{"formula": "amorphous InGaZnO4 (cooled at 270 K/ps)", "case": "O atom (neighbours Ga at 1.99 Å (which has 5 O), In at 2.06 Å (4 O), In at 2.07 Å (5 O); 3.16 Å from the defect) at an O vacancy (charge 0; the missing O was bonded to 2 In, 1 Ga and 1 Zn; nearest metals Zn at 1.8 Å, In at 1.9 Å, In at 2.7 Å, Ga at 3.3 Å and Ga at 3.5 Å), 1 eV broadening, energy scale calibrated to ZnO's measured peak", "xc": "r²SCAN with a full core hole", "remark": "not checked against measurements; a learned potential made the glass; includes a lasting rearrangement of the glass", "O K-edge XAS peak cross-section (1st of 3 peaks) [Mb]": 0.98, "maximum cross-section σ_max of O K-edge absorption peak 2 of 3 [Mb]": 0.71, "peak absorption cross section σ_peak at the oxygen K edge (3rd peak out of 3) [Mb]": 0.62}
{"formula": "amorphous multicomponent oxide with In, Ga and Zn cations in a mole ratio of 1:3:6", "case": "O atom (neighbours Ga at 1.87 Å (which has 4 O), Zn at 1.96 Å (4 O), Zn at 2.03 Å (4 O), Zn at 2.04 Å (4 O)), no defects, quench #7, broadening = 1 eV, energy calibrated to expt. ZnO peak", "xc": "r²SCAN with half a core hole", "remark": "not checked against measurements; a learned potential made the glass", "O K-edge XAS peak cross-section (1st of 3 peaks) [Mb]": 1.39, "maximum cross-section σ_max of O K-edge absorption peak 2 of 3 [Mb]": 0.63, "peak absorption cross section σ_peak at the oxygen K edge (3rd peak out of 3) [Mb]": 0.49}
{"formula": "amorphous In-Ga-Zn oxide (In:Ga:Zn = 2:1:3)", "case": "O atom (neighbours Ga at 1.89 Å (which has 5 O), Zn at 2.02 Å (4 O), Zn at 2.06 Å (4 O), In at 2.20 Å (6 O)), defect-free, quenched sample 1, 1 eV broadening, energy scale calibrated to ZnO's measured peak", "xc": "LAK with a full core hole on r²SCAN geometries", "remark": "not checked against measurements; a learned potential made the glass", "O K-edge XAS peak cross-section (1st of 2 peaks) [Mb]": 1.11, "maximum cross-section σ_max of O K-edge absorption peak 2 of 2 [Mb]": 0.69}
{"formula": "indium zinc oxide (amorphous, 1 In per 1 Zn)", "case": "O atom (neighbours Zn at 1.97 Å (which has 4 O), In at 2.07 Å (6 O), Zn at 2.08 Å (4 O), In at 2.31 Å (6 O)), no defects, quench #5, broadening = 1 eV, energy calibrated to expt. ZnO peak", "xc": "LAK with a full core hole on r²SCAN geometries", "remark": "not checked against measurements; a learned potential made the glass", "O K-edge XAS peak cross-section (1st of 2 peaks) [Mb]": 0.96, "maximum cross-section σ_max of O K-edge absorption peak 2 of 2 [Mb]": 0.89}
{"formula": "amorphous Ga-Zn oxide (Ga:Zn = 2:1)", "case": "O atom (neighbours Ga at 1.86 Å (which has 5 O), Ga at 1.87 Å (4 O), Ga at 1.94 Å (4 O)), defect-free, quenched sample 3, 1 eV broadening, energy scale calibrated to ZnO's measured peak", "xc": "LAK with a full core hole on r²SCAN geometries", "remark": "not checked against measurements; a learned potential made the glass", "O K-edge XAS peak cross-section (1st of 3 peaks) [Mb]": 1.15, "maximum cross-section σ_max of O K-edge absorption peak 2 of 3 [Mb]": 0.95, "peak absorption cross section σ_peak at the oxygen K edge (3rd peak out of 3) [Mb]": 0.46}
{"formula": "indium gallium oxide (amorphous, 1 In per 1 Ga)", "case": "O atom (neighbours Ga at 1.87 Å (which has 5 O), Ga at 1.91 Å (5 O), In at 2.25 Å (6 O)), no defects, quench #6, broadening = 1 eV, energy calibrated to expt. ZnO peak", "xc": "LAK with a full core hole on r²SCAN geometries", "remark": "not checked against measurements; a learned potential made the glass", "O K-edge XAS peak cross-section (1st of 3 peaks) [Mb]": 0.86, "maximum cross-section σ_max of O K-edge absorption peak 2 of 3 [Mb]": 0.92, "peak absorption cross section σ_peak at the oxygen K edge (3rd peak out of 3) [Mb]": 0.90}
{"formula": "amorphous multicomponent oxide with In, Ga and Zn cations in a mole ratio of 2:3:1", "case": "O atom (neighbours Ga at 2.02 Å (which has 5 O), In at 2.11 Å (4 O), In at 2.14 Å (5 O); 2.54 Å from the defect) at an O vacancy (charge 0; the missing O was bonded to 2 In and 2 Ga; nearest metals Ga at 1.6 Å, In at 2.0 Å, In at 2.2 Å, Ga at 2.2 Å and Zn at 3.5 Å), broadened by 1 eV, energy scale aligned to the experimental peak of ZnO", "xc": "LAK with a full core hole on r²SCAN geometries", "remark": "not checked against measurements; a learned potential made the glass", "O K-edge XAS peak cross-section (1st of 3 peaks) [Mb]": 0.90, "maximum cross-section σ_max of O K-edge absorption peak 2 of 3 [Mb]": 0.60, "peak absorption cross section σ_peak at the oxygen K edge (3rd peak out of 3) [Mb]": 0.41}
{"formula": "gallium zinc oxide (amorphous, 5 Ga per 1 Zn)", "case": "O atom (neighbours Ga at 1.86 Å (which has 4 O), Ga at 1.90 Å (5 O), Ga at 1.99 Å (5 O)), no defects, quench #5, broadening = 1 eV, energy calibrated to expt. ZnO peak", "xc": "r²SCAN with a full core hole", "remark": "not checked against measurements; a learned potential made the glass", "O K-edge XAS peak cross-section (1st of 5 peaks) [Mb]": 1.26, "maximum cross-section σ_max of O K-edge absorption peak 2 of 5 [Mb]": 1.20, "peak absorption cross section σ_peak at the oxygen K edge (3rd peak out of 5) [Mb]": 0.55, "O K-edge XAS peak cross-section (peak 4 of 5) [Mb]": 0.51, "O K-edge XAS peak cross-section (peak 5 of 5) [Mb]": 0.35}
{"formula": "amorphous multicomponent oxide with In, Ga and Zn cations in a mole ratio of 3:2:1", "case": "O atom (neighbours In at 2.02 Å (which has 4 O), In at 2.09 Å (5 O), In at 2.16 Å (5 O); 2.61 Å from the defect) at an O vacancy (charge 0; the missing O was bonded to 1 In, 1 Ga and 1 Zn; nearest metals Zn at 1.6 Å, Ga at 1.6 Å, In at 2.2 Å, Ga at 3.2 Å and Ga at 3.7 Å), broadened by 1 eV, energy scale aligned to the experimental peak of ZnO", "xc": "r²SCAN with half a core hole", "remark": "not checked against measurements; a learned potential made the glass", "O K-edge XAS peak cross-section (1st of 2 peaks) [Mb]": 0.84, "maximum cross-section σ_max of O K-edge absorption peak 2 of 2 [Mb]": 0.84}
{"formula": "indium zinc oxide (amorphous, 1 In per 5 Zn)", "case": "mean spectrum of 8 random O atoms, no defects, quench #5, broadening = 1 eV, energy calibrated to expt. ZnO peak", "xc": "r²SCAN with a full core hole", "remark": "not checked against measurements; a learned potential made the glass", "O K-edge XAS peak cross-section (1st of 2 peaks) [Mb]": 0.94, "maximum cross-section σ_max of O K-edge absorption peak 2 of 2 [Mb]": 0.92}
{"formula": "amorphous In-Ga oxide (In:Ga = 1:2)", "case": "O atom (neighbours Ga at 1.84 Å (which has 4 O), In at 2.07 Å (5 O), In at 2.16 Å (6 O)), defect-free, quenched sample 7, 1 eV broadening, energy scale calibrated to ZnO's measured peak", "xc": "LAK with a full core hole on r²SCAN geometries", "remark": "not checked against measurements; a learned potential made the glass", "O K-edge XAS peak cross-section (1st of 3 peaks) [Mb]": 0.96, "maximum cross-section σ_max of O K-edge absorption peak 2 of 3 [Mb]": 0.83, "peak absorption cross section σ_peak at the oxygen K edge (3rd peak out of 3) [Mb]": 0.67}
{"formula": "amorphous In-Ga-Zn oxide (In:Ga:Zn = 2:2:1)", "case": "O atom (of a hydroxyl; neighbours In at 2.09 Å (which has 5 O), In at 2.28 Å (6 O); H at 0.977 Å; 0.98 Å from the defect) at interstitial H (charge +1; as a hydroxyl; nearest metals In at 2.4 Å, In at 2.6 Å, Ga at 2.7 Å, In at 3.1 Å and In at 3.3 Å), 1 eV broadening, energy scale calibrated to ZnO's measured peak", "xc": "LAK with a full core hole on r²SCAN geometries", "remark": "not checked against measurements; a learned potential made the glass; includes a lasting rearrangement of the glass", "O K-edge XAS peak cross-section (1st of 3 peaks) [Mb]": 0.89, "maximum cross-section σ_max of O K-edge absorption peak 2 of 3 [Mb]": 0.98, "peak absorption cross section σ_peak at the oxygen K edge (3rd peak out of 3) [Mb]": 0.48}